Calculated properties

## AgK2F3 (Immm)
PBEsol results
theoretical band gap Eg: 2.04 eV

## Ti2LaSi2C (P4/mmm), in the LaV2Si2C lattice
PBEsol results
near-Fermi-level density of states (DOS, window half-width ≈ 0.2 eV): 0.405 states/eV per atom

## Cu2FeCd3O6 (C2/m)
LDA+SOC results
magnetic moment: 0.28 μ_B/atom

## Sn2Cd2LaBa (P-3m1)
PBEsol results
volumetric mass density: 6.861 g/cm3
average nearest-neighbour interatomic distance: 3.057 Å
unit cell dimension a: 4.911 Å
c lattice constant: 8.558 Å
⟨d⟩ from the Cd site to its 3 NNs: 2.858 Å

## RhNi3Zn4 (P4/mmm)
r2SCAN results
remark: without LO-TO splitting
ω_max(Γ): 275 cm^-1

## Ba3Sc4O9 (R-3m)
PBEsol results
theoretical band gap Eg: 3.48 eV

## RhV4 (C2/m)
MACE-MPA-0 (machine-learned potential) results
remark: without LO-TO splitting
ω_max(Γ): 264 cm^-1

## Cu2CoCa (R3m)
r²SCAN+rVV10 results
near-Fermi-level density of states (DOS, window half-width ≈ 0.2 eV): 0.560 states/eV per atom
mean carrier speed at the Fermi energy: 4.442 10⁵ m/s
spin polarization near the Fermi level: -30.75 %
maximum atom-resolved spin moment: 1.820 μ_B

## La4Rh4PbSi3 (I4mm)
r²SCAN+SOC results
formation energy: -0.87 eV per atom

## NiIrCa2 (R3m)
rVV10 results
minimum optical phonon frequency ω_min at the Γ point (imaginary modes negative): 125.0 cm^-1

## Mg3HgSTe3 (Amm2)
PBEsol results
formation energy: -0.70 eV per atom

## AlZnLa (Imm2), under biaxial strain of -2% in the (001) plane
r²SCAN+SOC results
near-Fermi-level density of states (DOS, window half-width ≈ 0.2 eV): 0.506 states/eV per atom
strain energy: 7.026 meV/atom
average in-plane stress (tensile positive): -2.489 GPa

## NiPd2 (I4/mmm), under uniaxial strain of +3% in the [001] direction, other dimensions fixed
r2SCAN results
remark: doubtful: the result may have an error that comes from the set-up or the analysis
minimum optical phonon frequency ω_min at the Γ point (imaginary modes negative): -78.66 cm^-1

## VSb4 (C2/c)
r2SCAN results
remark: doubtful: it relaxed to a cell whose proportions differ from the given one's by over 8%
near-Fermi-level density of states (DOS, window half-width ≈ 0.2 eV): 0.178 states/eV per atom
spin polarization near the Fermi level: 29.14 %
shear modulus (VRH average): 30.78 GPa
VRH-averaged elastic modulus E: 76.37 GPa
maximum atom-resolved spin moment: 2.519 μ_B
ν_VRH: 0.240

## Sn2Zn2SeTe3 (R3m)
HSE06 results
near-Fermi-level density of states (DOS, window half-width ≈ 0.2 eV): 0.104 states/eV per atom

## Ag2La2Mg2Si3Ge (C2)
LDA results
volume: 19.7 Å³ per atom